Computed values

Formula & Symmetry & Functional & Excess of the least direct gap over the band gap by DD-r2SCANH [eV] \\
\hline
Cu$_2$ZnSiTe$_2$Se$_2$ & P1 & DD-r2SCANH with spin-orbit coupling & 0.02 \\